LDA (VWN) gives Al4FeTi3 [P4/mmm, tetragonal] (keeping the Mn3FeAl4 lattice) a D(E) averaged from about 0.2 eV below to about 0.2 eV above EF of 0.853 states/eV per atom.